DFT results

HSE predicts that a (110) slab of CaIn2SnBi2 (space group Pmc21, #26) (12.7-Å-thick slab) (remark: doubtful: it includes the strain energy of another functional's geometry) has an E_surf of 0.41 J m-2. r²SCAN+SOC predicts that a (10-10) slab of MgScPt (space group P-62m, #189) (12.3-Å-thick slab) (remark: doubtful: it includes the strain energy of another functional's geometry) has an E_surf of 1.33 J m-2. GGA-PBEsol gives the (100) surface of FePtCu (space group Imm2) (4.0 Å film) an E_surf of 2.31 J m-2. HISS predicts that a (101) slab of RhSn2 (space group I4/mcm, #140) (6.4-Å-thick slab) (remark: doubtful: it includes the strain energy of another functional's geometry) has an E_surf of 0.93 J m-2. HSE predicts that a (010) slab of MoNiP (space group Pnma, #62) (10.9-Å-thick slab) (remark: doubtful: it includes the strain energy of another functional's geometry) has an E_surf of 2.11 J m-2. r²SCAN+SOC predicts that a (101) slab of AgF2 (space group I4/mcm, #140) (8.6-Å-thick slab) has an E_surf of 0.47 J m-2. MACE-MPA-0 (machine-learned potential) predicts that a (100) slab of TiAgAl2 (space group I-4m2, #119) (3.9-Å-thick slab) has an E_surf of 1.42 J m-2. BLYP predicts that the (110) surface of Pd8Si2P (space group C2/m) (7.7 Å film) (remark: doubtful: it includes the strain energy of another functional's geometry) has an E_surf of 0.87 J m-2. LDA gives a (101) slab of L10 VIr (8.7-Å-thick slab) (remark: doubtful: it includes the strain energy of another functional's geometry) an E_surf of 3.02 J m-2. r²SCAN+SOC gives a (001) slab of Pt8Te (space group I4/mmm, #139) (5.9-Å-thick slab) (remark: doubtful: it includes the strain energy of another functional's geometry) an E_surf of 1.60 J m-2. HSE gives the (010) surface of Fr2Na3I5 (space group C2/m) (4.9 Å film) (remark: doubtful: it includes the strain energy of another functional's geometry) an E_surf of 0.10 J m-2. PET-OMat-S (machine-learned potential) gives a (010) slab of PbSn5Te6 (space group C2/m, #12) (13.4-Å-thick slab) an E_surf of 0.20 J m-2. GAM gives the (110) surface of NbCu2Zn3 (space group P4/mmm) (8.0 Å film) (remark: doubtful: it includes the strain energy of another functional's geometry) an E_surf of 1.65 J m-2. HSE gives the (10-10) surface of MgSc2Hf (space group R-3m) (4.6 Å film) (remark: doubtful: it includes the strain energy of another functional's geometry) an E_surf of 1.40 J m-2. r²SCAN predicts that a (001) slab of PtCu8 (space group I4/mmm, #139) (5.4-Å-thick slab) has an E_surf of 1.76 J m-2. MACE-MPA-0 (machine-learned potential) predicts that a (10-10) slab of LaCuIn (space group P-62m, #189) (12.9-Å-thick slab) has an E_surf of 0.89 J m-2. r²SCAN predicts that the (101) surface of Nb4AlB (space group P4/mcc) (3.9 Å film) has an E_surf of 2.48 J m-2. LDA gives a (100) slab of BaAg2InSe4 (space group I-42m, #121) (10.8-Å-thick slab) (remark: doubtful: it includes the strain energy of another functional's geometry) an E_surf of 0.48 J m-2. GGA-PBEsol predicts that the (110) surface of ZrAg2In (space group Fm-3m) (4.7 Å film) has an E_surf of 1.19 J m-2. HSEsol+SOC predicts that a (11-20) slab of BaNiGe2 (space group R-3m, #166) (8.1-Å-thick slab) (remark: doubtful: it includes the strain energy of another functional's geometry) has an E_surf of 0.83 J m-2. BEEF-vdW gives a (100) slab of FePtNi2 (space group I4/mmm, #139) (3.6-Å-thick slab) (remark: doubtful: it includes the strain energy of another functional's geometry) an E_surf of 2.08 J m-2. HSE predicts that a (110) slab of Y2NiF8 (space group C2/m, #12) (5.5-Å-thick slab) has an E_surf of 1.02 J m-2. r²SCAN+D3(BJ)-ATM gives a (010) slab of Sc6Sb5Se (space group C2/m, #12) (6.1-Å-thick slab) an E_surf of 1.32 J m-2. HSE predicts that a (100) slab of La2Sc2Bi2P (space group I4/mmm, #139) (12.1-Å-thick slab) (remark: doubtful: it includes the strain energy of another functional's geometry) has an E_surf of 0.76 J m-2. HSE gives a (100) slab of TiIn3 (space group I4/mmm, #139) (8.3-Å-thick slab) (remark: doubtful: it includes the strain energy of another functional's geometry) an E_surf of 1.10 J m-2. PET-OMAD-S (machine-learned potential) predicts that the (110) surface of LiTlSe2 (space group I-42d) (6.3 Å film) has an E_surf of 0.36 J m-2. GGA-PBEsol gives a (100) slab of WTi3Mo2C6 (space group C2/m, #12) (9.2-Å-thick slab) an E_surf of 3.29 J m-2. SCAN+rVV10 gives a (001) slab of rocksalt CeO (12.3-Å-thick slab) an E_surf of 1.40 J m-2. r²SCAN gives the (100) surface of Sc4TiO4Se4 (space group C2/m) (19.7 Å film) an E_surf of 0.91 J m-2. SCAN+rVV10 gives a (100) slab of LaPtAuSi2 (space group P4/nmm, #129) (12.9-Å-thick slab) (remark: doubtful: it includes the strain energy of another functional's geometry) an E_surf of 1.62 J m-2. PBEsol+D3(BJ) gives a (11-20) slab of Cd3ZnS2Te2 (space group P3m1, #156) (8.5-Å-thick slab) (remark: doubtful: it includes the strain energy of another functional's geometry) an E_surf of 0.53 J m-2. r²SCAN+rVV10 predicts that a (001) slab of MgScZn3 (space group Cmcm, #63) (8.7-Å-thick slab) has an E_surf of 1.55 J m-2.